DFT results

We ran ωB97M-V/SMD//B3LYP-D4 on the first transition state in the aqueous cleavage of the Si-O bond of Si(OH)3-OSiH3 (a cluster model of SiO2) by water (2 further explicit waters, in pure water, associative path; at this point: Si-O forms) and found that its Wiberg index of the scissile Si–O bond to the leaving group is 0.64, its IAO charge on the central Si atom is 1.90 e, its q$_{IAO}$(leaving O) is -1.04 e and its Wiberg index of the developing Si···O bond is 0.23.
We ran scalar-relativistic r2SCAN on an isolated neutral P–V atom pair (for the lowest-energy unrestricted determinant found) and found that its ⟨S²⟩ at 0.45 Å is 0.00, its ⟨S²⟩ at 0.5 Å is 0.00, its ⟨S²⟩ at 0.6 Å is 1.36, its ⟨S²⟩ at 0.7 Å is 6.02, its ⟨S²⟩ at 0.8 Å is 2.03 and its ⟨S²⟩ at 0.9 Å is 6.01.
When As-substituted 4H-SiC (P63mc, dopant concentration 7.6×10²⁰ cm⁻³, 1.56% of Si positions) (dopants: neutral and periodic, site: quasi-cubic, neighbors: 4 C, lattice: undoped r2SCAN, site symmetry: 3m, SOC: off) is calculated with TASK on r2SCAN geometries (remark: the same calculation in HSE06 missed its lab check; another form is close in energy, and other methods may prefer it), the calculated ΔE$_{g}$ on doping (host-like band edges) is -0.044 eV.
When the reaction [C4H12NSi]* + Mo(cht)(CO)3 → [C4H12NSi]Mo(cht)(CO)2* + CO (Mo(cht)(CO)3 = tricarbonyl(cycloheptatriene)molybdenum) at a full inhibitor layer of bis(dimethylamino)dimethylsilane (bound by SiMe2(NMe2)2 + H* → SiC4H12N* + C2H7N; 2.1 per nm²) on amorphous SiO$_{2}$ with 4.1 OH/nm² (at a gas pressure of 10 Pa, in a 1.45 nm² simulation cell) is calculated with transition-state theory on optB88-vdW//r2SCAN+rVV10 (remark: not checked against measurements; from a constrained structure, not a true saddle; one patch of a glass that a learned potential made; the reference layer relaxed to a lower form; the slab has a lower form; with estimated vibrations), the k$_{B}$ T² d ln k/dT for the reaction from the adsorbed state at 250 °C is 1.61 eV, the base-10 logarithm of the unimolecular rate constant from the adsorbed state in s⁻¹ at 250 °C is -3.0, the log10(k$_{rev}$/s⁻¹) at 250 °C is 10.0 and the log10 of the reactive sticking probability at 250 °C is -11.5.
When interstitial Al in wurtzite ZnO (P63mc) is calculated with r2SCAN with HSE06 band edges (remark: a lower state may be missing; a further charge may be stable), the highest stable defect charge state is 3 e and the lowest stable defect charge state is 2 e.
When the reaction [C5H7O2]* + Mo(cht)(CO)3 → [C5H7O2]Mo(cht)(CO)2* + CO (Mo(cht)(CO)3 = tricarbonyl(cycloheptatriene)molybdenum) at a full inhibitor layer of acetylacetone (enol) (bound by Hacac → C5H7O2* + ½ H2; 3.3 per nm²) on pristine Mo(110) (at a gas pressure of 10 Pa, in a 1.54 nm² simulation cell) is calculated with transition-state theory on rev-vdW-DF2//r2SCAN+rVV10 (remark: not checked against measurements; an unconfirmed saddle; with estimated vibrations), the k$_{B}$ T² d ln k/dT for the reaction from the adsorbed state at 250 °C is 2.10 eV, the base-10 logarithm of the unimolecular rate constant from the adsorbed state in s⁻¹ at 250 °C is -10.5, the log10(k$_{rev}$/s⁻¹) at 250 °C is 11.5 and the log10 of the reactive sticking probability at 250 °C is -24.0.
We ran CCSD(T)//ωB97X-D3(BJ) on the gas-phase dissociative ionization e⁻ + CHCl=CHCl → CHClCCl + H⁺ + 2 e⁻ (parent molecule: (Z)-1,2-dichloroethylene) and found that its minimum energy thermochemically required for the reaction at 0 K is 18.26 eV.
When the reaction O-H* + MoO2Cl2 → O-MoO2Cl* + HCl at a full inhibitor layer of bis(dimethylamino)dimethylsilane (bound by SiMe2(NMe2)2 + H* → SiC4H12N* + C2H7N; 2.0 per nm²) on amorphous TiO$_{2}$ with 4.1 OH/nm² (1.46 nm² of surface per supercell) is calculated with HSE06-D3(BJ)//r2SCAN+rVV10 (remark: not checked against measurements; one patch of a glass that a learned potential made), the transition-state energy relative to the separated reactants is -0.05 eV, the activation energy from the adsorbed state is 1.23 eV, the ΔE$_{TS}$ = E$_{TS}$(with inhibitor) − E$_{TS}$(without inhibitor), best site on each surface is 1.02 eV, the reaction energy from the separated reactants to the adsorbed products is -0.58 eV and the reaction energy from the separated reactants to the separated products is -0.25 eV.
We ran PBEsol on r2SCAN geometries on La_i in amorphous Si$_{3}$N$_{4}$ (charge state +3, E$_{F}$ at midgap, averaged over the lowest-energy site of each cell) (remark: not checked against measurements; a learned potential made the glass; the guest binds to a flaw of the glass in some cells) and found that its insertion energy relative to bulk La is -0.75 eV and its solution energy relative to a free lanthanum atom is -5.50 eV.
When the CF$_{3}$⁺ + SF$_{5}$ + 2e⁻ fragmentation channel of gas-phase CF$_{3}$SF$_{5}$ under electron impact (parent molecule: trifluoromethylsulfur pentafluoride) is calculated with B2GP-PLYP-D3(BJ)//ωB97X-D3(BJ) (remark: not checked against measurements), the minimum energy thermochemically required for the reaction at 0 K is 11.70 eV.
We ran HSE06 on r2SCAN geometries on an extra gallium atom in a borosilicate glass with four B to 15 Si atoms (q = 0, ensemble mean over amorphous models, lowest-energy site in each) (remark: not checked against measurements; the glass is a bond-switching model) and found that its solution energy relative to a free gallium atom is -0.18 eV.
When the gas-phase oxidative-addition pathway from Ni(PF$_{3}$)$_{3}$ + SiH$_{2}$Cl$_{2}$ to NiH(SiHCl$_{2}$)(PF$_{3}$)$_{3}$ is calculated with collision-limit rate theory on ωB97M-V//ωB97X-D3(BJ) (remark: this method missed its lab check on rates; no saddle was found, and the real rate may be far lower; may be far slower at low pressure; the bond is only partly broken in the product), the upper limit to log₁₀ k at 100 °C (high-pressure limit, k in cm³ molecule⁻¹ s⁻¹) is -9.6, the upper limit to log₁₀ k at 200 °C (high-pressure limit, k in cm³ molecule⁻¹ s⁻¹) is -9.6, the upper limit to log₁₀ k at 300 °C (high-pressure limit, k in cm³ molecule⁻¹ s⁻¹) is -9.8 and the upper limit to log₁₀ k at 400 °C (high-pressure limit, k in cm³ molecule⁻¹ s⁻¹) is -10.4.